Calculations on GeRu$_2$Ti (P4/mmm, no. 123) with PBEsol yield a Hill-averaged shear modulus G$_H$ of 116.0 GPa, a Hill Young's modulus E$_H$ of 301.0 GPa, an elastic stiffness c11 of 377.1 GPa, an elastic stiffness c12 of 197.3 GPa, an elastic stiffness c13 of 168.8 GPa and an elastic stiffness c33 of 401.5 GPa.
Calculations on CrO$_2$Sb$_2$Te$_3$ (I4/mmm, no. 139) (with the lattice vectors of Sb$_2$CrO$_2$Se$_3$) with BEEF-vdW yield a magnetization M of 0.38 Bohr magnetons per atom.
Calculations on PtSi$_3$Sr (I4mm, no. 107) (under 5 GPa pressure) with BEEF-vdW yield an average volume per atom of 17.9 Å3/atom.
Calculations on AgAl$_3$ (Cmcm, no. 63) with r2SCAN yield a calculated band-gap energy of 0.00 eV.
With TM, we obtain for CuAl3 (Pm-3n) an average volume per atom of 14.7 Å3/atom.
With PET-OMAD-S (machine-learned potential), we obtain for A15 GeV$_3$ (uniaxial strain ε = -1% along [001]) a softest optical mode frequency at q = 0 (negative if unstable) of 136.6 cm⁻¹.
With optB88-vdW, we obtain for Cu$_2$GeLa$_2$Si (P4mm, no. 99) an E$_f$ of -0.56 eV atom⁻¹.
Calculations on L12 TiIr3 (Pm-3m) with PBEsol yield a density of states within about 0.2 eV of the Fermi energy of 0.666 states/eV per atom and a ⟨v$_F$⟩ of 4.910 10⁵ m/s.
Calculations on InMg$_4$Sn (P4/mmm, no. 123) with vdW-DF2 yield an average volume per atom of 28.2 Å3/atom.
Calculations on AuRuZn$_2$ (Fm-3m, no. 225) with HSE06 yield an elastic stiffness c44 of 100.7 GPa, a VRH Poisson's ratio of 0.311, a longitudinal wave speed c$_L$ in a polycrystal of 4.633 km/s, a transverse wave speed c$_T$ in a polycrystalline solid of 2.427 km/s and a Θ$_D$ (elastic) of 333.3 K.
Calculations on AlMgPt$_2$ (P4/mmm, no. 123) with PBEsol yield an E$_f$ of -0.96 eV atom⁻¹.
With PET-OMAD-S (machine-learned potential), we obtain for ordered Sn$_{0.5}$Ge$_{0.5}$S$_2$ (I-4, no. 82) (under biaxial strain of +1.5% in the (100) plane) a strain energy per atom of 1.419 meV atom⁻¹ and a ⟨σ$_∥$⟩ (tension positive) of 0.598 GPa.
With r2SCAN, we obtain for AsF$_4$K (C2, no. 5) ((001) in-plane biaxial strain of +1.5%, no out-of-plane cell relaxation) (remark: doubtful: two programs disagree under PBEsol) a shortest As–neighbor distance in the first coordination shell of 1.762 Å.
With HSE12, we obtain for Ba$_2$Cu$_2$Rh (R-3m, no. 166) a density of states within about 0.2 eV of the Fermi energy of 0.546 states/eV per atom.
With LDA, we obtain for Al$_2$BGa$_2$P$_5$ (R3m, no. 160) (with the lattice vectors of Ga$_2$Al$_2$BAs$_5$) a calculated band-gap energy of 0.65 eV.
With PBEsol, we obtain for Ge$_3$RuSiW (Amm2, no. 38) a longitudinal wave speed c$_L$ in a polycrystal of 5.435 km/s, a transverse wave speed c$_T$ in a polycrystalline solid of 2.967 km/s and a Θ$_D$ (elastic) of 404.3 K.
With HISS, we obtain for BiO$_5$V (C2/c, no. 15) an average volume per atom of 15.5 Å3/atom.
With r2SCAN+rVV10, we obtain for N$_3$OS$_2$Y$_6$ (C2/m, no. 12) a density of states within about 0.4 eV of the Fermi energy of 0.262 states/eV per atom.
Calculations on CuHg$_2$Te$_4$Tl (Cm, no. 8) with MACE-MPA-0 (machine-learned potential) yield a softest optical mode frequency at q = 0 (negative if unstable) of 23.75 cm⁻¹.
With HSE06+D3, we obtain for RuO4 (C2/c) (at 3 GPa) a cell parameter a of 8.924 Å, a b lattice parameter of 4.238 Å, a lattice parameter c of 8.151 Å, a mass density of 3.982 g/cm^3, a mean nearest-neighbour distance of 1.668 Å and a shortest O–neighbor distance in the first coordination shell of 1.667 Å. In experiments on RuO4 (monoclinic, C2/c) at ambient pressure, the density is 3.29 g/cm³ (relative density).
With PBEsol, we obtain for TiTaW6 (Amm2) a resistivity ρ at 300 K of 5.1 μΩ cm.
Calculations on Ta (Im-3m, no. 229) (+2% strain along [001], no Poisson relaxation) with r2SCAN yield a resistivity ρ at 300 K of 15.6 μΩ cm. When unstrained Ta (Im-3m) is measured, the resistivity is 12.4 μΩ cm (bulk).
With r2SCAN, we obtain for CdMn$_2$V (Cmmm, no. 65) (remark: doubtful) a density of states within about 0.4 eV of the Fermi energy of 0.418 states/eV per atom, a spin polarization near the Fermi level of 3.29 %, a maximum phonon frequency at Γ (simulation cell) of 255.0 cm⁻¹ and a maximum atom-resolved spin moment of 3.769 Bohr magnetons.
With r2SCAN, we obtain for ordered Hf$_{0.8}$Zr$_{0.2}$ (I4/m, no. 87) (with the lattice vectors of Sc$_4$Zr) a mean nearest-neighbour distance of 3.213 Å and a ⟨d$_{NN}$⟩ (Hf site, 12-fold coordination) of 3.253 Å.